Within r²SCAN, heazlewoodite (Ni3S2) is found to have a modulus of rigidity (G) of 62 GPa and a tensile modulus of 162 GPa.
Within r²SCAN, the (021) facet of orthorhombic AlHfSi [Cmcm] (slab: large) is found to have an E_ads(H) from r2SCAN of -0.95 eV.
tetragonal AgBaFTe [P4/nmm] was studied in HSE06 with spin-orbit coupling where it matters, averaged at 300 K, over all directions, where its HSE06 mean hole effective mass mh* equals 0.58 m_e.
Within r²SCAN, monoclinic C4LuTh3 [Cm] (remark: the magnetic order is undecided) is found to have a site magnetic moment (max.) of 0.03 Bohr magnetons, a net magnetization of 0.03 T and an absolute spin polarisation at the Fermi level of 36 %.
The (001) facet of monoclinic F8S [C2/c] was studied in r²SCAN, where its surface energy γ equals 0.01 J m⁻².
Within r²SCAN, monoclinic C3Mo2Tc2 [C2/m] is found to have a bulk modulus of 220 GPa.
The (201) facet of tetragonal Lu2O6S7Th2Zn6 [P-4m2] was studied in r²SCAN, where its surface energy γ equals 0.80 J m⁻².
Within r²SCAN, tetragonal CHfNSc [P4/nmm] is found to have a density of 8.64 g/cm3, a ΔE vs. competing phases of 31 meV atom⁻¹, a cohesive energy per atom of 7.32 eV/atom and a DOS at EF of 0.07 per eV per atom.
Within r²SCAN, hexagonal GaTe2Ti [P6_3/mmc] (remark: the magnetic order is undecided) is found to have a total magnetic moment per atom of 0.26 μB per atom.
triclinic CuLu15O40Ti7W [P1] was studied in r²SCANh, where its density equals 7.16 g/cm3.
The (001) facet of tetragonal Bi2ClLaO4 [P4/mmm] was studied in r²SCAN, where its surface energy γ equals 0.37 J m⁻².
The (10-12) facet of hexagonal BCo3GeY [P6/mmm] was studied in r²SCAN, where its surface energy γ equals 2.08 J m⁻².
Within r²SCANh, triclinic BeCl12Hf4Zr2 [P-1] is found to have a theoretical Eg^dir of 1.74 eV and a density of 4.96 g/cm3.
The (010) facet of orthorhombic BNi3 [Pnma] (non-spin-polarized) was studied in r²SCAN, where its surface energy γ equals 2.66 J m⁻².
triclinic AuLaMn2O12Te2 [P-1] was studied in r²SCAN+U, where its average volume per atom equals 12.9 Å³/atom.
The (0001) facet of ilmenite-type CaO3Sn was studied in r²SCAN, where its surface energy γ equals 0.93 J m⁻².
Within r²SCAN+rVV10, Bi8W7Se6S20 [P3] is found to have a total magnetic moment per atom of 0.00 μB per atom.
Within r²SCAN+rVV10, the (01-11) facet of trigonal Mg2Sb2Sr6Te5 [P-3m1] is found to have a valence band maximum below the vacuum level of 4.45 eV.
Within r²SCAN, cubic Be49C17N10 [F-43m] is found to have a bulk modulus of 209 GPa.
Within r²SCAN+U, Bi2Mg14Th2O21 [C2/m] is found to have a bulk modulus of 122 GPa.
Within r²SCAN+rVV10, wurtzite CGe [P6_3mc] is found to have an average volume per atom of 11.8 Å³/atom.
orthorhombic BiF7Zn [Pmma] was studied in r²SCAN+rVV10, where its average volume per atom equals 15.3 Å³/atom.
Within r²SCAN, tetragonal AlRh2Tl [P4/mmm] is found to have a total magnetic moment per atom of 0.00 μB per atom.
Within r²SCAN, the (100) facet of orthorhombic Cu2O3Si [Immm] (remark: perhaps lowered by a distortion) is found to have a surface energy γ of 0.66 J m⁻².
Within r²SCAN+rVV10, triclinic Ag15InS16Se8Sn7Tc [P1] is found to have an average volume per atom of 24.9 Å³/atom.
Within r²SCAN+U+rVV10, monoclinic GeMoO6P [P2_1/c] is found to have a formation energy per atom of -2.12 eV/atom.
Within r²SCAN, Zr4Ge3As4Te [Pmm2] is found to have a total magnetic moment per atom of 0.00 μB per atom.
PbCdZn4BeIn8Se20 [I-4] was studied in r²SCAN+rVV10, where its average volume per atom equals 26.5 Å³/atom.
The (201) facet of orthorhombic AsRh2Th [Pnma] was studied in r²SCAN (remark: on (201), next to Rh), where its CH4 dissociation barrier starting from the gas-phase molecule at the r2SCAN level equals 0.69 eV, its dissociation barrier of adsorbed CH4 (r2SCAN) equals 0.92 eV, its r2SCAN transition-state energy for CH4 dissociation equals 0.69 eV and its E_ads(dissociated CH4, adjacent fragments, r2SCAN) equals 0.23 eV.
Within r²SCAN, monoclinic Re2Rh3W [P2/c] is found to have an RMS Fermi velocity vF,rms of 5.86 10⁵ m/s.
Within r²SCAN, the (110) facet of tetragonal ordered Mg0.75Zn0.25O [P4/mmm] is found to have a surface energy γ of 1.02 J m⁻².
Within HSE, rhombohedral MgO4Sc2 [R3m] is found to have an average volume per atom of 11.8 Å³/atom.